{"compound": "Co2Fe2NiPt", "space_group": "P3m1", "system": "neutral Co_Pt defect, 36-atom cell, from the pure elements", "method": "r2SCAN", "defect formation enthalpy ΔH_f [eV]": 0.46}